With rVV10, we obtain for C<sub>5</sub>H<sub>5</sub>FIN (space group P2<sub>1</sub>/m, monoclinic) (at 3 GPa) a mean electron mass of 1.20 m_e.
With r²SCAN, we obtain for Hg1 Mg2 Se1 Te4 Zn2 (space group Cm, monoclinic) a mean electron mass of 0.11 m_e.
Calculations on chalcopyrite magnesium germanium arsenide (at 1 GPa) with GLLB-SC yield a mean electron mass of 0.12 m_e.
With rev-vdW-DF2, we obtain for WS<sub>2</sub> (tungsten disulphide) (space group P-6m2, hexagonal) a mean electron mass of 0.63 m_e.
Calculations on Cd2 Cs2 Cu2 S1 Se3 (space group Cm, monoclinic) (+2.25% axial strain in the [100] direction) with PBEsol yield a mean electron mass of 0.28 m_e.
With HSE06+D3, we obtain for ferroelectric thiourea (CH<sub>4</sub>N<sub>2</sub>S) a mean electron mass of 1.95 m_e.
Calculations on C1 F3 I3 Si1 (space group C2/m, monoclinic) (at 1.5 GPa) with LDA yield a mean electron mass of 1.01 m_e.
Calculations on As1 F1 O1 (space group P2<sub>1</sub>, monoclinic) ((010) plane strained biaxially by -1%) with rev-vdW-DF2 yield a mean electron mass of 1.19 m_e.
With HSE06+D3, we obtain for Cl (chlorine) (space group Cmce, orthorhombic) (at 3 GPa) a mean electron mass of 2.55 m_e.
Calculations on AlB4P5 (space group Imm2) with PBEsol (remark: doubtful: the gap is so narrow that the bands may be inverted) yield a mean electron mass of 0.30 m_e.
With EV93, we obtain for Lu2 S2 Te1 (space group Immm, orthorhombic) a mean electron mass of 0.37 m_e.
Calculations on Cl2 Cr1 F1 (space group Immm, orthorhombic) with rev-vdW-DF2 (remark: doubtful) yield a mean electron mass of 1.11 m_e.
With GLLB-SC, we obtain for Al1 Ga2 N3 (space group Cmc2<sub>1</sub>, orthorhombic) (-4.5% strain along [001], no Poisson relaxation) a mean electron mass of 0.27 m_e.
With HSE06, we obtain for Zn2Sb2O7 (space group C2/m) (+1.2% uniaxial strain along [001]) a mean electron mass of 0.31 m_e.
With PBEsol, we obtain for Nb1 O5 V1 (space group P4/nmm, tetragonal) (remark: doubtful) a mean electron mass of 0.93 m_e.
Calculations on Cd3Zn5S4Se4 (space group P3m1) (at 2 GPa) with HSE06 yield a mean electron mass of 0.17 m_e.
Calculations on Bi2Se3 (space group R-3) with r²SCAN (remark: doubtful) yield a mean electron mass of 0.35 m_e. In experiments on Bi2Se3 (R-3m), the electron mass is 0.155 m_e.
With r²SCAN, we obtain for Br1 I3 Pb2 (space group P-3m1, trigonal) (remark: doubtful: two programs disagree under PBEsol) a mean electron mass of 0.58 m_e.
With r2SCAN+D3(BJ), we obtain for C12H16CdN2O8 (space group C2/m) (at 4.5 GPa) a mean electron mass of 1.58 m_e.
With SCAN, we obtain for Bi1 Cs1 O4 Rb2 (space group I-42m, tetragonal) a mean electron mass of 0.62 m_e.
With r2SCAN+SOC, we obtain for Bi1 C1 F1 N2 (space group Cmcm, orthorhombic) a mean electron mass of 0.73 m_e.
Calculations on MgZn3STe3 (space group Amm2) (+1% uniaxial strain along [100]) with PBEsol yield a mean electron mass of 0.10 m_e.
Calculations on Th3P4-type hafnium(IV) nitride (+1.2% axial strain in the [111] direction) with r²SCAN yield a mean electron mass of 0.40 m_e.
Calculations on HgI (mercury(I) iodide) (space group I4/mmm, tetragonal) (at 2 GPa) with BEEF-vdW yield a mean electron mass of 0.18 m_e.
Calculations on Ag1 K5 O2 Po1 (space group P4/mmm, tetragonal) with HISS (remark: doubtful) yield a mean electron mass of 0.55 m_e.
Calculations on Ag2 Al1 S4 Tl1 (space group I-4, tetragonal) with r²SCAN yield a mean electron mass of 0.17 m_e.
Calculations on Br3 Ge1 H4 N1 (space group R3, rhombohedral) with LDA (remark: doubtful: it relaxed to a cell whose proportions differ from the given one's by over 8%) yield a mean electron mass of 0.25 m_e.
With r2SCAN+D3(BJ), we obtain for Ga2 In2 S3 Se1 (space group R3m, rhombohedral) a mean electron mass of 0.18 m_e.
Calculations on C3H3N7S3 (space group P-1) with r2SCAN+D3(BJ) (remark: doubtful) yield a mean electron mass of 1.46 m_e.
With PBEsol, we obtain for Nb<sub>2</sub>O<sub>5</sub> (niobium(V) oxide) (space group Pmma, orthorhombic) ((001) plane strained biaxially by +2%) a mean electron mass of 0.53 m_e. As measured, Nb2O5 (α) has an electron mass of 4 m_e (oxygen-deficient, n-type, Seebeck effect).
With PBEsol, we obtain for Al1 P1 Rb1 (space group C2/m, monoclinic) (+1.6% strain along [010], no Poisson relaxation) a mean electron mass of 0.43 m_e.
Calculations on Ca2LaTaO6 (space group R-3) with r²SCAN yield a mean electron mass of 0.79 m_e.